Simulation summary

r²SCAN+rVV10 predicts that a freestanding HfO2 membrane with (001) faces and 5 cation layers, derived from the antipolar orthorhombic Pbca polymorph (hkl relative to a 10.0 Å × 5.2 Å × 5.0 Å cell, unpassivated) (remark: not checked against measurements) has a mean nearest-neighbor cation–anion distance in cation layer 1 from the surface (two-face average) of 2.077 angstrom, a mean nearest-neighbor cation–anion distance in cation layer 2 from the surface (two-face average) of 2.129 angstrom and a mean nearest-neighbor cation–anion distance in cation layer 3 from the surface (two-face average) of 2.133 angstrom.